Computed values

| compound | space group | method | theoretical density [g cm⁻³] | energy relative to competing phases [meV/atom] | atomization energy per atom [eV per atom] | total DOS at the Fermi energy [per eV per atom] |
|---|---|---|---|---|---|---|
| ScRh2Si | Fm-3m | r²SCAN | 8.07 | 94 | 5.87 | 0.50 |